| crystal | case | theory | remark | E$_{HOMO}$ (slab, before reaction, vs. vacuum) [eV] | E$_{LUMO}$ − E$_{vac}$ of the slab before reaction [eV] |
|---|---|---|---|---|---|
| amorphous SiO$_{2}$ with a surface Si-CH$_{3}$ density of 4.1 nm⁻² | etch step (*O)2Si(CH3)2 + HF(g) + NH3(g) → (*O)2SiF(CH3) + CH4(g) + NH3(g) (HF replacing CH3, with NH3 as the proton's relay), fourfold-coordinated Si, initially 1.64/1.65 Å from its O neighbors and 1.84/1.85 Å from its C neighbors, 1.84 Å bond dissociates, 1.45 nm² simulation cell | r2SCAN+rVV10 | one patch of a glass that a learned potential made; one site of one small amorphous model | -7.25 | -1.11 |